Calculated properties

When gaseous AlH2(SH) (name: dihydrido(sulfanyl)aluminium) is calculated with binary-encounter-Bethe (BEB) theory on G0W0 levels//ωB97X-D3(BJ) (remark: not checked against measurements), the total electron-impact ionization cross section at 12 eV is 0.414 Å², the total electron-impact ionization cross section at 15 eV is 1.78 Å², the total electron-impact ionization cross section at 20 eV is 4.10 Å², the total electron-impact ionization cross section at 30 eV is 6.79 Å², the total electron-impact ionization cross section at 50 eV is 8.31 Å² and the total electron-impact ionization cross section at 70 eV is 8.24 Å².
When gaseous Si(OMe)3(O2CH) (name: (formato)trimethoxysilane) is calculated with binary-encounter-Bethe (BEB) theory on G0W0 levels//ωB97X-D3(BJ) (remark: not checked against measurements), the total electron-impact ionization cross section at 12 eV is 0.183 Å², the total electron-impact ionization cross section at 15 eV is 1.71 Å², the total electron-impact ionization cross section at 20 eV is 5.77 Å², the total electron-impact ionization cross section at 30 eV is 12.7 Å², the total electron-impact ionization cross section at 50 eV is 19.2 Å² and the total electron-impact ionization cross section at 70 eV is 21.2 Å².
We ran binary-encounter-Bethe (BEB) theory on G0W0 levels//ωB97X-D3(BJ) on gaseous In(SiCl3)Cl2 (name: dichloro(trichlorosilyl)indium) (remark: not checked against measurements) and found that its total electron-impact ionization cross section at 12 eV is 0.264 Å², its total electron-impact ionization cross section at 15 eV is 3.05 Å², its total electron-impact ionization cross section at 20 eV is 8.73 Å², its total electron-impact ionization cross section at 30 eV is 16.1 Å², its total electron-impact ionization cross section at 50 eV is 22.1 Å² and its total electron-impact ionization cross section at 70 eV is 23.1 Å².
When gaseous BHMeCl (name: chloro(methyl)borane) is calculated with binary-encounter-Bethe (BEB) theory on G0W0 levels//ωB97X-D3(BJ) (remark: not checked against measurements), the total electron-impact ionization cross section at 12 eV is 0.0763 Å², the total electron-impact ionization cross section at 15 eV is 0.877 Å², the total electron-impact ionization cross section at 20 eV is 3.03 Å², the total electron-impact ionization cross section at 30 eV is 6.05 Å², the total electron-impact ionization cross section at 50 eV is 8.40 Å² and the total electron-impact ionization cross section at 70 eV is 8.80 Å².
We ran binary-encounter-Bethe (BEB) theory on G0W0 levels//ωB97X-D3(BJ) on gaseous GeCl4(NMe3) (name: tetrachloro(trimethylamine)germanium) (remark: not checked against measurements) and found that its total electron-impact ionization cross section at 12 eV is 0.566 Å², its total electron-impact ionization cross section at 15 eV is 3.78 Å², its total electron-impact ionization cross section at 20 eV is 10.4 Å², its total electron-impact ionization cross section at 30 eV is 19.7 Å², its total electron-impact ionization cross section at 50 eV is 27.0 Å² and its total electron-impact ionization cross section at 70 eV is 28.2 Å².
When gaseous TaF5(NMe3) (name: pentafluoro(trimethylamine)tantalum) is calculated with binary-encounter-Bethe (BEB) theory on G0W0 levels//ωB97X-D3(BJ) (remark: not checked against measurements), the total electron-impact ionization cross section at 12 eV is 0.0139 Å², the total electron-impact ionization cross section at 15 eV is 0.466 Å², the total electron-impact ionization cross section at 20 eV is 3.93 Å², the total electron-impact ionization cross section at 30 eV is 10.3 Å², the total electron-impact ionization cross section at 50 eV is 16.8 Å² and the total electron-impact ionization cross section at 70 eV is 19.2 Å².
When gaseous MoF5(SH) (name: pentafluoro(sulfanyl)molybdenum) is calculated with binary-encounter-Bethe (BEB) theory on G0W0 levels//ωB97X-D3(BJ) (remark: not checked against measurements), the total electron-impact ionization cross section at 12 eV is 0.0698 Å², the total electron-impact ionization cross section at 15 eV is 0.605 Å², the total electron-impact ionization cross section at 20 eV is 2.81 Å², the total electron-impact ionization cross section at 30 eV is 7.04 Å², the total electron-impact ionization cross section at 50 eV is 11.3 Å² and the total electron-impact ionization cross section at 70 eV is 12.9 Å².
When gaseous MnBr3 (name: manganese tribromide) is calculated with binary-encounter-Bethe (BEB) theory on G0W0 levels//ωB97X-D3(BJ) (remark: not checked against measurements), the total electron-impact ionization cross section at 12 eV is 0.654 Å², the total electron-impact ionization cross section at 15 eV is 3.40 Å², the total electron-impact ionization cross section at 20 eV is 7.39 Å², the total electron-impact ionization cross section at 30 eV is 12.1 Å², the total electron-impact ionization cross section at 50 eV is 15.5 Å² and the total electron-impact ionization cross section at 70 eV is 15.8 Å².
When gaseous SF2Br (name: bromodifluorosulfur) is calculated with binary-encounter-Bethe (BEB) theory on G0W0 levels//ωB97X-D3(BJ) (remark: not checked against measurements), the total electron-impact ionization cross section at 12 eV is 0.0881 Å², the total electron-impact ionization cross section at 15 eV is 0.879 Å², the total electron-impact ionization cross section at 20 eV is 2.69 Å², the total electron-impact ionization cross section at 30 eV is 5.59 Å², the total electron-impact ionization cross section at 50 eV is 8.32 Å² and the total electron-impact ionization cross section at 70 eV is 9.16 Å².